Computed values

formula, space group, method, remark, mean altermagnetic splitting in HSE06 [eV]
Sr3NiRu2O9, C2/c, a study of an altermagnet's splitting in HSE06 (with r²SCAN's k-mesh correction), from a coarse k-mesh, 0.018
double perovskite Sr2CoUO6, -, a study of an altermagnet's splitting in HSE06 (with r²SCAN+U's k-mesh correction), from a coarse k-mesh, 0.022
monoclinic Y2MnFeO6, P2_1/m, a test of r²SCAN+U's magnetic order (no splitting calculated), -, 0.000
orthorhombic CaMn2O4, Fddd, a study of an altermagnet's splitting in HSE06 (with r²SCAN's k-mesh correction), from a coarse k-mesh, 0.077
monoclinic MnSnO3(OH), Cc, a study of an altermagnet's splitting in HSE06 (with r²SCAN+rVV10's k-mesh correction), -, 0.064
orthorhombic AgCoSeCl, I2_12_12_1, a study of an altermagnet's splitting in HSE06 (with r²SCAN's k-mesh correction), -, 0.098
tetragonal MoSbO4, I4_1md, a study of an altermagnet's splitting in HSE06 (with r²SCAN+U's k-mesh correction), -, 0.073
NaFeCl4, P212121, a study of an altermagnet's splitting in HSE06 (with r²SCAN+U's k-mesh correction), from a coarse k-mesh, 0.008
tetragonal Rb4NaCr3F12, I4_1md, a study of an altermagnet's splitting in HSE06 (with r²SCAN+U's k-mesh correction), from a coarse k-mesh, 0.048
monoclinic titanium trifluoride, C2/c, a test of r²SCAN+U's magnetic order (no splitting calculated), -, 0.000
tetragonal VTcO4, I4_1md, a test of r²SCAN+U's magnetic order (no splitting calculated), -, 0.000
beta-chromium phosphate, -, a test of r²SCAN+U's magnetic order (no splitting calculated), -, 0.000
monoclinic Ca2LuRuO6, P2_1/c, a study of an altermagnet's splitting in HSE06 (with r²SCAN's k-mesh correction), from a coarse k-mesh, 0.041
monoclinic LiCuMnS2, P2/m, a test of r²SCAN's magnetic order (no splitting calculated), -, 0.000
monoclinic MnCrTeO6, Pc, a test of r²SCAN+U's magnetic order (no splitting calculated), -, 0.000
KAg2CuO4, P4/mmm, a test of r²SCAN's magnetic order (no splitting calculated), -, 0.000
orthorhombic Ni2NbO3F3, Pmn2_1, a test of r²SCAN+U's magnetic order (no splitting calculated), -, 0.000
trigonal Mn2FeCl6, P-31m, a test of r²SCAN+U's magnetic order (no splitting calculated), -, 0.000
monoclinic Pd2(OH)F3, P2_1, a study of an altermagnet's splitting in HSE06 (with r²SCAN's k-mesh correction), -, 0.029
monoclinic La2NiRuO6, P2_1/c, a test of r²SCAN's magnetic order (no splitting calculated), -, 0.000
double perovskite Ba2ErRuO6, -, a test of r²SCAN's magnetic order (no splitting calculated), -, 0.000
rhombohedral manganese carbodiimide, R-3m, a test of r²SCAN's magnetic order (no splitting calculated), -, 0.000
tetragonal CuPtO2, I4_122, a test of r²SCAN's magnetic order (no splitting calculated), -, 0.000
monoclinic AgCoF5, C2/c, a study of an altermagnet's splitting in HSE06 (with r²SCAN's k-mesh correction), from a coarse k-mesh, 0.019
monoclinic KCuFeF6, P2_1/c, a study of an altermagnet's splitting in HSE06 (with r²SCAN's k-mesh correction), from a coarse k-mesh, 0.007
Cd4MnSe5, I-4, a test of r²SCAN+rVV10's magnetic order (no splitting calculated), -, 0.000
Cu2CrO5, I41/a, a study of an altermagnet's splitting in HSE06 (with r²SCAN+U's k-mesh correction), -, 0.106
NiMn2O6, P42/mnm, a test of r²SCAN+U's magnetic order (no splitting calculated), -, 0.000
rhombohedral HgMnO3, -, a test of r²SCAN+U's magnetic order (no splitting calculated), -, 0.000
monoclinic Dy2CoCrO6, P2_1/c, a test of r²SCAN's magnetic order (no splitting calculated), -, 0.000
tetragonal KCuMnF6, I-4m2, a test of r²SCAN's magnetic order (no splitting calculated), -, 0.000